First-principles data

Formula & Space group & System & Theory & Calculated energy gap [eV] \\
\hline
sodium lithium molybdenum fluoride NaLi$_{2}$MoF$_{6}$ & R$\bar{3}$ & +3% [0001] uniaxial strain, lateral dimensions fixed & DFT-LDA & 1.56 \\